DFT results

Formula, Symmetry, Case, Theory, Remark, Result
In2Ga3Al3P8, Pm, "Pb substituting for Al (site 2 of 3), 1 in 6", HSE06, -, calculated largest energy gap near the Fermi level 0.645 eV; calculated HOMO-LUMO gap 0.000 eV
ZrNi4In, "F-43m, cubic", "Al(In) defect, 1 in every 4 substituted", HSE06, -, electronic density of states near the Fermi level (within about 0.4 eV) 0.578 states/eV per atom
InGa3Al4As8, Pm, "neutral As vacancy (site 7 of 8), 64-atom cell", HSE06, -, calculated largest energy gap near the Fermi level 0.651 eV; calculated HOMO-LUMO gap 0.000 eV; total magnetization of the cell 1 μ_B; largest on-site spin moment 0.097 μ_B
CuGe2P3, "Cc, monoclinic", "(010)-oriented surface, 5.7 Å thick", r2SCAN, doubtful, work function 5.21 eV
Nb3CoC4, Pm-3m, -, HSE06, -, calculated bandgap 0.00 eV
YAg2In, Fm-3m, "(110) surface, 7.3 Å film", LDA, doubtful: it includes the strain energy of another functional's geometry, E_surf 1.30 J/m2
BaMg3Ga2, "C2/m, monoclinic", -, r2SCAN, -, average volume per atom 25.6 Å³/atom
ZrBr2I2, "P-1, triclinic", -, MS-B86bl, -, calculated largest energy gap near the Fermi level 2.265 eV; calculated HOMO-LUMO gap 2.265 eV
ordered TiPtS3Te0.5Se0.5, "P1, triclinic", -, HSE06+D3(BJ), -, calculated bandgap 0.63 eV
K2S2O5, "P21/m, monoclinic", "(010)-oriented surface, 12.3 Å thick", r2SCAN, -, E_surf 0.31 J/m2
Zr5CuSb3, P63/mcm, "Na substituting for Zr (8-fold site), 1 in 20", PET-MAD-S 1.6 (machine-learned potential), -, substitutional energy 1.30 eV
Sc5Sb4Se, "Immm, orthorhombic", "neutral Sc(i) defect, pure-element reservoirs, 30-atom supercell", r²SCAN+SOC, doubtful: it includes the strain energy of another functional's geometry, formation enthalpy 3.01 eV
Hf4RhPd3, "Pm, monoclinic", "Ag(Pd) defect (site 2 of 3), 1 in every 12 substituted", PBEsol, -, substitutional energy 1.52 eV
HfTi2Al4, "I4/mmm, tetragonal", "(101)-oriented surface, 4.1 Å thick", SOGGA, -, electronic density of states near the Fermi level (within about 0.2 eV) 1.483 states/eV per atom
Y4PtZn2Al, "R-3m, rhombohedral", "(11-20)-oriented surface, 12.4 Å thick", HSE06, -, work function 3.60 eV
ordered BaPt3Sn0.5Ge0.5, "C2/m, monoclinic", "neutral H(i) defect, pure-element reservoirs, 30-atom supercell", BLYP, doubtful: it includes the strain energy of another functional's geometry, formation enthalpy 0.22 eV
CoTi2Si2, P4/mbm, -, PBEsol, -, electronic density of states near the Fermi level (within about 0.4 eV) 0.531 states/eV per atom
Mg3Y2Si3N8, "Pm, monoclinic", "neutral Y(i) defect, 32 atoms/cell", PBEsol, -, total magnetization of the cell 0.999 μ_B; largest on-site spin moment 0.087 μ_B
ordered Cd0.25Hg0.25Zn0.5Te, "Cm, monoclinic", "(010)-oriented surface, 11.1 Å thick", r2SCAN, -, calculated bandgap 1.62 eV
Fe2Co, "P-6m2, hexagonal", "Cu(Co) defect, 1 in every 18 substituted", PBEsol, doubtful: it relaxed to a cell whose proportions differ from the given one's by over 8%, substitutional energy 0.31 eV
NiAu2Zn, "P4mm, tetragonal", "(110)-oriented surface, 4.0 Å thick", HSE06, doubtful, electronic density of states near the Fermi level (within about 0.2 eV) 0.327 states/eV per atom
Ba2MgAu4Si3, "P-4m2, tetragonal", "As(Si) defect (4-fold site), 1 in every 12 substituted", SOGGA, doubtful: it includes the strain energy of another functional's geometry, substitutional energy -0.36 eV
ScHfZr2N4, "P2/m, monoclinic", "neutral C(i) defect, 32 atoms/cell", PBEsol, -, electronic density of states near the Fermi level (within about 0.4 eV) 0.256 states/eV per atom
HfTaFe4, "P-3m1, trigonal", -, r2SCAN, -, lattice parameter a 4.914 angstrom; unit cell dimension c 8.036 angstrom